First-principles data

We ran optB88-vdW on Bi_{Te} (site 2 of 7) in Ti2Mo2SeTe7 (P3m1, trigonal) (sublattice concentration 1/21) (remark: doubtful: it includes the strain energy of another functional's geometry) and found that its substitution energy is 1.45 eV.